Formula & Case & Theory & Remark & Initial-state O 1s core-level binding energy shift relative to the O average in the defect-free film [eV] & Initial-state O 1s core-level binding energy shift relative to the same atom in the defect-free structure [eV] \\
\hline
low-density amorphous InGaZnO$_{4}$ (5.53 g/cm³) & O atom (bonded to 3 Ga; 2.76 Å from the defect) at an O vacancy holding one H (charge -1; as H on metal; the missing O was bonded to 1 In and 2 Ga; nearest metals Ga at 1.6 Å, In at 2.3 Å, Ga at 2.6 Å, Zn at 3.5 Å and Ga at 3.5 Å) & DFT (r2SCAN) & not checked against measurements; a learned potential made the glass; metals trap two of the electrons, and in HSE06 such forms are almost never as stable as charge +1; includes a lasting rearrangement of the glass; without the cell's charged background, about 0.2 eV higher per unit of positive charge; with the core hole its sign may differ & 0.76 & 0.00 \\